{"formula": "Ruddlesden-Popper phase Ca4Zr3O10", "case": "(001) film at +2% biaxial strain, space group Pc, the ideal Ruddlesden-Popper cell's axes a ≤ b", "xc": "PBEsol on r2SCAN+rVV10 geometries", "remark": "not checked against measurements; the Ruddlesden-Popper cell can't hold tilts that may lower it", "mean Z*_aa(Ca) [e]": 2.39, "average Born effective charge of Ca along the b axis [e]": 2.39, "average Born effective charge of Ca along the c axis [e]": 2.48, "mean Z*_aa(Zr) [e]": 5.66, "average Born effective charge of Zr along the b axis [e]": 5.66, "average Born effective charge of Zr along the c axis [e]": 5.32}
{"formula": "CaTiO3 (perovskite, 8 f.u. cell, 1 Na in place of Ca, 1 Ta in place of Ti)", "case": "P1, one SQS, σ_ij = 0, pseudocubic frame with a ≤ b ≤ c", "xc": "PBEsol on r2SCAN+rVV10 geometries", "remark": "not checked against measurements", "mean Z*_aa(Ca) [e]": 2.41, "average Born effective charge of Ca along the b axis [e]": 2.42, "average Born effective charge of Ca along the c axis [e]": 2.48, "mean Z*_aa(Na) [e]": 1.11, "average Born effective charge of Na along the b axis [e]": 1.16, "average Born effective charge of Na along the c axis [e]": 1.06}